DFT results

ordered Sn<sub>0.375</sub>Ge<sub>0.375</sub>Si<sub>0.25</sub> (space group R3m); GFN1-xTB (tight binding); V/N 26.8 Å^3/atom